Calculations on LaPdP (space group P63/mmc) with optB86b-vdW yield a volume of 20.8 Å³/atom.